Calculated properties

Q: What does DD-PBE0 on HSE06 geometries give for Ca on Y's site next to Ca on Y's site in cubic Y2O3 (Ia-3) (charge -1, spin 1/2, on the Y site with 6 O at a mean 2.28 Å and the Y site with 6 O at a mean 2.28 Å, about C1 symmetry, nucleus: Y with 6 O at 2.23 to 2.32 Å, 2.32 Å from the atom with the most spin) (remark: this charge is never the stable one; the isotropic part lacks core polarization)?
A: The isotropic ⁸⁹Y hyperfine coupling a is 7.22 MHz and the axial ⁸⁹Y hyperfine coupling b (A∥ = a + 2b) is -0.15 MHz.